Computed values

crystal  symmetry  system  theory  result
CuGaCl2I2  P1  neutral I vacancy (site 2 of 2), 36-atom cell  PBEsol+U  net spin moment of the cell 1 μB; largest spin moment on one atom 0.298 μB
AgCrTiS4  I212121  -  r²SCAN  largest spin moment on one atom 2.892 μB